DFT results

Hg₂AsBr (P3m1, trigonal) was studied in MACE-MPA-0 (machine-learned potential), where its elastic constant C11 equals 46.23 GPa, its elastic constant C12 equals 31.74 GPa, its elastic constant C13 equals 14.88 GPa, its elastic constant C33 equals 37.23 GPa and its elastic constant C44 equals -1.69 GPa.
TaMoN₂ (P3m1, trigonal) (+1% uniaxial deformation along [0001]) was studied in DFT-PBEsol, where its density of states within about 0.2 eV of the Fermi level equals 0.319 states/eV per atom, its energy relative to the unstrained cell equals 2.085 meV/atom and its uniaxial stress, positive in tension equals 6.626 GPa.